## Ni(PF3)4(ads) on (Ni,Si)-terminated NiSi(111) (Si precoverage = 2.6 atoms/nm²), lateral cell area: 1.54 nm²
rev-vdW-DF2 results
remark: this method missed its lab check on clean surfaces
adsorption energy, with more negative values meaning stronger binding: -0.54 eV
weakening of adsorption relative to the clean surface (positive if weaker): 0.00 eV

## Ruddlesden-Popper phase Ca3Ti2O7, (001) film at 0% biaxial strain, space group Cmc21, the ideal Ruddlesden-Popper cell's axes a ≤ b, single domain at 0 K and fixed strain
DFT-PBEsol results
remark: the same calculation in r2SCAN+rVV10 missed its lab check; the cell is polar, so this may be a frozen ferroelectric's response
smallest principal static dielectric constant ε_s,min: 26.8
second-largest eigenvalue of the total (electronic + ionic) dielectric tensor: 89.3
static relative permittivity ε_r (maximum principal value): 108

## 5-layer stack of WSe2 in AbA BcB CaC AcA CbC stacking, site letters run upward through the stack, cations lowercase and anions uppercase
DFT (LDA) results
remark: not checked against measurements
valence band maximum with respect to the top-surface vacuum level: -5.142 eV
conduction band minimum relative to the top vacuum level: -4.192 eV

## gaseous Ru(allyl)Cl(CO)3, name: (allyl)tricarbonylchlororuthenium
binary-encounter-Bethe (BEB) theory on Hartree-Fock orbitals with an ωB97M-V threshold results
remark: not checked against measurements; Hartree-Fock's electronic state may differ from DFT's
total electron-impact ionization cross section Q_ion(70 eV): 21.8 Å²
total electron-impact ionization cross section Q_ion(100 eV): 21.9 Å²
total electron-impact ionization cross section Q_ion(200 eV): 18.1 Å²
total electron-impact ionization cross section Q_ion(500 eV): 11.0 Å²
total electron-impact ionization cross section Q_ion(1000 eV): 6.75 Å²

## one Na atom on free-standing graphene with a Stone-Wales defect, where it lands
r2SCAN+rVV10 results
Bader partial charge of sodium: 0.92 e
shortest Na-C distance: 2.56 angstrom

## a-InGaZnO4, reaction Ga-O + HF → Ga-F + H-O of one molecule with one Ga-O bond, at one 2 Å bond picked for a low transition state, with the attacked Ga bonded to 5 O, and the leaving O to 2 Ga and 2 In at angles of 93°, 100° and 121° to the bond, before the molecule comes
r2SCAN+rVV10 results
remark: a learned potential made the glass
Bader charge on the attacked Ga atom: 1.94 e
partial charge (Bader) on the leaving O: -1.31 e

## gas-phase reaction Hf(NMe2)4 + NH3 → Hf(NH2)(NMe2)3 + HNMe2
ωB97M-V//PBE0-D3(BJ) results
remark: not checked against measurements
ΔH_rxn at 298 K: 4.5 kJ mol⁻¹
G(products) − G(reactants) at 298 K and 1 bar: -5 kJ mol⁻¹
G(products) − G(reactants) at 500 K and 1 bar: -13 kJ mol⁻¹
G(products) − G(reactants) at 700 K and 1 bar: -22 kJ mol⁻¹

## fluorinated monoclinic ZrO2(-111) (restructured, F-bearing) after a surface uptake of 4.5 HF nm⁻², A = 1.33 nm² per surface cell
RPBE//r2SCAN+rVV10 results
remark: a rebuilt layer, which a real surface needn't reach
change in vacuum level on surface modification, aligned to the potential in the slab interior: -0.22 eV

## MoBr3 on Mo(110) with 8.0 preadsorbed O atoms per nm², lateral cell area: 1.12 nm²
rev-vdW-DF2 results
remark: the layer rearranges into a higher form than its reference, and a lower one may exist
net charge of the adsorbed species by Bader analysis: -0.53 e
Δφ on adsorption: -0.31 eV
ω_max of the adsorbate (harmonic): 240 cm^-1

## aqueous cleavage of the Si-O bond of Si(OH)3-OB(OH)3⁻ (a cluster model of borosilicate glass) by water (helped by H3PO4), explicit solvation by 3 further H2O, 1 mol dm⁻³ etchant, by an associative mechanism
PBE0-D3(BJ)/SMD//B3LYP-D4 results
remark: this method missed its lab check
free energy of the pre-reaction complex with respect to the isolated reactants at 25 °C: -27.3 kJ mol⁻¹
G_rel of the Si–O bond-forming, H-transfer transition state TS1 (25 °C, zero at separated reactants): 40.7 kJ mol⁻¹
ΔG of the first intermediate (adduct) vs. separated reactants at 25 °C: 40.3 kJ mol⁻¹
G_rel of the 2nd TS (2 H transfers, T = 25 °C, zero at isolated reactants): 51.0 kJ mol⁻¹
Gibbs free energy change from the separated reactants to the second intermediate, an adduct, at 25 °C: 35.5 kJ mol⁻¹
free energy at 25 °C of the third activated complex (cleavage of the Si-O bond) with the separated reactants taken as zero: 38.9 kJ mol⁻¹

## individual Pd atom on a free-standing 1H-MoSe2 membrane with a defect cut from its upper face by removing one Mo and three Se atoms bonded to it, at its adsorption site for approach from above, sheet supercell of 77 atoms
HSE06+rVV10 on r2SCAN+rVV10 geometries results
E_HOMO − E_vac (atom side): -5.71 eV
lowest unoccupied molecular orbital (LUMO) energy with respect to the vacuum on the atom's side of the sheet: -4.74 eV

## aluminum arsenide (AlAs), Mg interstitial defect, 1E20 defects/cc, defect charge +2, free-carrier scattering off
PBEsol (partly with r2SCAN force constants) + T-matrix and Boltzmann transport results
remark: the same calculation in r2SCAN missed its lab check on dopants that give free carriers; the defect's scattering is probably a little low
mean phonon relaxation rate due to defect scattering at 0.5 THz: 0.0096 ns⁻¹
mean phonon relaxation rate due to defect scattering at 1 THz: 0.21 ns⁻¹
mean phonon relaxation rate due to defect scattering at 1.5 THz: 1.6 ns⁻¹
mean phonon relaxation rate due to defect scattering at 2 THz: 13 ns⁻¹
mean phonon relaxation rate due to defect scattering at 3 THz: 89 ns⁻¹
mean phonon relaxation rate due to defect scattering at 4 THz: 130 ns⁻¹

## surface reaction Al(CH3CH(CH2)CH3)3(ads) + RhCl(CO)2(ads) → Al(CH3CH(CH2)CH3)3Cl(ads) + Rh(CO)2(ads) on Al/Rh-terminated RhAl(110)
harmonic transition-state theory on RPBE//rev-vdW-DF2 results
remark: only an estimate, as no saddle converged
log₁₀(k_1/s⁻¹), forward step, per site with θ = 1 for each adsorbed reactant, T = 200 °C: -0.2
log₁₀(k_1/s⁻¹), forward step, per site with θ = 1 for each adsorbed reactant, T = 300 °C: 2.2
log₁₀(k_1/s⁻¹), forward step, per site with θ = 1 for each adsorbed reactant, T = 400 °C: 3.8
log10 of the reverse reaction rate per site in s⁻¹ at unit coverages and 300 °C: -4.6

## tetragonal lead titanate in P4mm, tetragonal, F interstitial defect
DD-RSH-CAM results
remark: a lower state may be missing; a charge may not be stable; this method missed its lab check
max. stable charge state q: 3 e

## amorphous mixed oxide of indium, gallium and zinc in the atomic proportions 5:1:6, O atom (bonded to 2 In and 2 Zn; 2.78 Å from the defect) at an O vacancy (charge 0; the missing O was bonded to 4 In; nearest metals In at 1.5 Å, In at 2.1 Å, In at 2.2 Å, In at 2.6 Å and Zn at 3.7 Å)
LAK on r2SCAN geometries results
remark: such values missed their lab check; a learned potential made the glass
¹⁷O quadrupolar coupling constant C_Q: 1.97 MHz

## rock-salt MgO with 2 Be for Mg in 16 formula units, one quasi-random cell, (111) film at 0% biaxial strain, space group Cm, pseudocubic axes a ≤ b ≤ c, single domain at 0 K and fixed strain
DFT-PBEsol results
remark: not checked against measurements; r2SCAN+rVV10 misses the rise in permittivity seen in real (Be,Mg)O films
effective dielectric constant perpendicular to the film plane over a ±1 MV/cm field range: 10.1
field-induced polarization perpendicular to the film at 1 MV/cm: 0.81 μC/cm²
electrostatic energy density stored at 1 MV/cm along the film normal: 0.40 J/cm³

## rock-salt TiN in Fm-3m, W on Ti's site next to a vacancy of Ti, in the lowest form on its migration path
DFT-PBEsol results
remark: a rival form or path lies close; not checked against measurements
algebraically smallest eigenvalue of P_ij, the elastic dipole tensor (positive if the crystal expands): -5.0 eV
middle principal value of the elastic dipole tensor P_ij (positive = expands the crystal): -4.8 eV
largest eigenvalue of the defect force-dipole tensor (positive when the defect expands the lattice): -2.9 eV

## gas-phase oxidative addition NbCp(CO)3 + H2 → NbH2Cp(CO)3
r2SCAN-D4//ωB97X-D3(BJ) results
remark: the same calculation in ωB97M-V missed its lab check on activation energies
singlet TS enthalpy at 298 K with respect to the isolated reactants (step 2 of 2): -54.0 kJ mol⁻¹

## hydrogen-terminated Si(001)-2×1 surface, in-plane strain +1.5% (positive = tensile), reaction Si2H6(g) + H* → SiH3* + SiH4(g) (exchange with a surface group; the molecule's Si atom gives one of its own H atoms to the leaving group, and takes the surface's) at a surface Si atom, lateral cell area of 2.44 nm²
r2SCAN+rVV10 results
remark: not checked against measurements
activation barrier from the adsorbed state: 1.88 eV
relative energy of the transition state (zero = separated reactants): 1.53 eV
backward barrier from an intermediate: 1.97 eV
overall activation energy, largest rise from any state to a later one, with desorption included: 1.88 eV

## atomic boron on the aluminum-terminated (110) face of γ-TiAl
RPBE//rev-vdW-DF2 results
remark: the same calculation in rev-vdW-DF2 missed its lab check
reaction energy of formation from gaseous BH3 and gaseous H2: -0.15 eV

## one Rh atom filling a single Cu vacancy 3.5 Å beneath the Al-terminated (001) facet of CuAl2 (θ)
r2SCAN+rVV10 on rescaled rev-vdW-DF2 geometries results
remark: the same calculation in rev-vdW-DF2 missed its lab check on pure metals
Rh_Cu defect formation energy with chemical potentials from solid Rh and solid Cu: -1.77 eV

## MoO2Cl_ads → MoO2_ads + Cl_ads on silicon-terminated Mo3Si(110)
r2SCAN+rVV10//rev-vdW-DF2 results
remark: the same calculation in rev-vdW-DF2 missed its lab check
energy barrier for the surface reaction from the adsorbed initial state: 0.44 eV

## BN in F-43m, P on B's site, charge +1, 1 unpaired electron, no free-carrier scattering, 1e20 defects/cm³
PBEsol (partly with r2SCAN force constants) + T-matrix and Boltzmann transport results
remark: the same calculation in r2SCAN missed its lab check on dopants that give free carriers; the defect's scattering is probably a little low; leaves out scattering by the defect's spin or reorientation
suppression of the phonon thermal conductivity at 300 K: 46 %
defect-induced thermal resistivity at 300 K: 1.0 m K/kW

## amorphous In-Ga-Zn oxide (In:Ga:Zn = 1:1:4), O atom (bonded to 1 In and 3 Zn; 2.66 Å from the defect) at an O vacancy (charge 0; the missing O was bonded to 4 Zn; nearest metals Zn at 1.5 Å, Zn at 1.8 Å, Zn at 1.9 Å, Zn at 2.8 Å and Zn at 3.3 Å)
HSE06 on r2SCAN geometries results
remark: such values missed their lab check; a learned potential made the glass
¹⁷O quadrupolar coupling constant C_Q: 1.76 MHz

## gaseous [LiH]2, name: lithium hydride dimer
CCSD(T)//ωB97X-D3(BJ) results
remark: not checked against measurements
vertical ionization energy: 8.42 eV
adiabatic ionisation energy: 7.13 eV

## gas-phase dissociation ZrCp2Me2⁻ → ZrCpMe2⁻ + Cp
ωB97M-V//ωB97X-D3(BJ) results
remark: not checked against measurements; a ground state's spin is unsure
energy change on dissociation at 0 K: 4.23 eV

## a-SiO2 (1.4 free OH nm⁻²), etch step (*O)3SiF + HCl(g) → (*O)2SiClF + *OH (HCl breaking the Si-O back bond), reacting Si: initial d(Si-F) = 1.58 Å, d(Si-O) = 1.62, 1.64, 1.66 Å, 1.66 Å bond broken, 1.45 nm² supercell
r2SCAN+rVV10 results
remark: one patch of a glass that a learned potential made; one site of one small amorphous model; the surface is metastable, as it has a lower form; charges from the smooth valence density
AIM atomic charge of the reacting Si at the TS geometry: 3.20 e
AIM atomic charge of the reacting O at the TS geometry: -1.53 e
AIM atomic charge of the reacting Cl at the TS geometry: -0.69 e
AIM atomic charge of the reacting H at the TS geometry: 0.64 e

## substitutional N on the O site in amorphous In-Ga-O (In:Ga = 1:5), for E_F at the conduction band minimum and ½N2 and ½O2 reservoirs, at the oxygen site formerly bound to gallium at 1.85, 1.90 and 1.91 Å
HISS results
remark: a learned potential made the glass; not checked against measurements, and a related check on crystals missed; one site in one model
E_form, charge state +1: 6.41 eV
E_form, charge state -1: 2.19 eV

## gaseous TiCl(NH3), name: amminechlorotitanium
ωB97M-V//ωB97X-D3(BJ) results
remark: a ground state's spin is unsure
ΔE for cation relaxation from the neutral equilibrium structure: -0.27 eV

## Ti5Ge3 in P63/mcm, hexagonal, relaxed using the r2SCAN functional
LAK + Boltzmann transport with a constant mean free path results
remark: the same calculation in r2SCAN missed its lab check; a component's sign depends on the scattering that is assumed
ordinary R_H at 295 K (H ∥ a, low-field limit, negative if electron-like): 0.018 ×10⁻¹⁰ m³/C
R_H (ordinary, B → 0, B ∥ c, T = 295 K, negative if electron-like): 1.94 ×10⁻¹⁰ m³/C
ordinary R_H at 295 K (low-field limit, directional average, negative if electron-like): 0.657 ×10⁻¹⁰ m³/C

## amorphous Ta2O5 with 4.7 OH per nm², reaction O-H* + HfCl4 → O-HfCl3* + HCl at a full inhibitor layer of bis(dimethylamino)dimethylsilane (bound by SiMe2(NMe2)2 + H* → SiC4H12N* + C2H7N; 3.1 per nm²), less one molecule per cell,, 1.27 nm² cell
HSE06-D3(BJ)//r2SCAN+rVV10 results
remark: not checked against measurements; one patch of a glass that a learned potential made; other bonds change too; the slab has a lower form
ΔE_TS (vs. separated reactants): -0.37 eV
transition-state energy difference between the inhibited and uninhibited surfaces (inhibited − uninhibited, each at its best site): 1.18 eV
reaction energy from the separated reactants to the separated products: -0.40 eV

## Si-terminated TaSi2(10-12) surface with one Si atom at 0.4 Å depth replaced by Ti
BEEF-vdW on rescaled rev-vdW-DF2 geometries results
remark: the same calculation in rev-vdW-DF2 missed its lab check on pure metals
Ti_Si defect formation energy with chemical potentials from solid Ti and solid Si: 0.87 eV
E_seg (vs. equivalent site 4.2 Å deep, negative when this site is preferred): -0.10 eV